Computed values

We ran derived from AMSET without the carriers' screening of phonons (r2SCAN's bands fitted to HSE06's, with spin-orbit coupling), and from the phonons' Boltzmann equation (r2SCAN) on Ga4SnO8 (space group C2/m, monoclinic) and found that its maximum n-type thermoelectric figure of merit at 900 K (κL scaled from 300 K) is 0.048.
We ran derived from AMSET without the carriers' screening of phonons (r2SCAN's bands fitted to HSE06's, with spin-orbit coupling), and from the phonons' Boltzmann equation (r2SCAN) on Y6WO12 (space group R-3, rhombohedral) and found that its maximum n-type thermoelectric figure of merit at 900 K (κL scaled from 300 K) is 0.0102.
When SrGeOSe2 (space group P212121, orthorhombic) is calculated with derived from AMSET without the carriers' screening of phonons (r2SCAN's bands fitted to HSE06's, with spin-orbit coupling), and from the phonons' Boltzmann equation (r2SCAN+rVV10), the maximum n-type thermoelectric figure of merit at 900 K (κL scaled from 300 K) is 0.257.
We ran derived from AMSET without the carriers' screening of phonons (r2SCAN's bands fitted to HSE06's, with spin-orbit coupling), and from the phonons' Boltzmann equation (r2SCAN+rVV10) on Cd4Se3S (space group Pmn21, orthorhombic) and found that its maximum n-type thermoelectric figure of merit at 900 K (κL scaled from 300 K) is 0.308.
We ran derived from AMSET without the carriers' screening of phonons (r2SCAN's bands fitted to HSE06's, with spin-orbit coupling), and from the phonons' Boltzmann equation (r2SCAN+rVV10) on Cd2ZnSe3 (space group Imm2, orthorhombic) and found that its maximum n-type thermoelectric figure of merit at 900 K (κL scaled from 300 K) is 0.281.
We ran derived from AMSET without the carriers' screening of phonons (r2SCAN's bands fitted to HSE06's, with spin-orbit coupling), and from the phonons' Boltzmann equation (r2SCAN) on Mg4CdSe5 (space group P3m1, trigonal) and found that its maximum n-type thermoelectric figure of merit at 900 K (κL scaled from 300 K) is 0.076.
We ran derived from AMSET without the carriers' screening of phonons (r2SCAN's bands fitted to HSE06's, with spin-orbit coupling), and from the phonons' Boltzmann equation (r2SCAN) on scheelite zirconium germanate and found that its maximum n-type thermoelectric figure of merit at 900 K (κL scaled from 300 K) is 0.123.
When Zn4SeS3 (space group I-42m, tetragonal) (temperature: 300) is calculated with derived from AMSET without the carriers' screening of phonons (r2SCAN's bands fitted to HSE06's, with spin-orbit coupling), and from the phonons' Boltzmann equation (r2SCAN), the maximum n-type thermoelectric figure of merit at 900 K (κL scaled from 300 K) is 0.066.
When Y2Te3 (yttrium(III) telluride) (space group Fddd, orthorhombic) is calculated with derived from AMSET without the carriers' screening of phonons (r2SCAN's bands fitted to HSE06's, with spin-orbit coupling), and from the phonons' Boltzmann equation (r2SCAN+rVV10), the maximum n-type thermoelectric figure of merit at 900 K (κL scaled from 300 K) is 0.88.
When chalcopyrite BeSiAs2 (space group I-42d) is calculated with derived from AMSET without the carriers' screening of phonons (r2SCAN's bands fitted to HSE06's, with spin-orbit coupling), and from the phonons' Boltzmann equation (r2SCAN+rVV10), the maximum n-type thermoelectric figure of merit at 900 K (κL scaled from 300 K) is 0.197.
We ran derived from AMSET without the carriers' screening of phonons (r2SCAN's bands fitted to HSE06's, with spin-orbit coupling), and from the phonons' Boltzmann equation (r2SCAN+rVV10) on BaY2Te4 (space group Pnma, orthorhombic) and found that its maximum n-type thermoelectric figure of merit at 900 K (κL scaled from 300 K) is 0.448.
We ran derived from AMSET without the carriers' screening of phonons (r2SCAN's bands fitted to HSE06's, with spin-orbit coupling), and from the phonons' Boltzmann equation (r2SCAN) on Mg2Cd3TeS4 (space group I-4m2, tetragonal) and found that its maximum n-type thermoelectric figure of merit at 900 K (κL scaled from 300 K) is 0.24.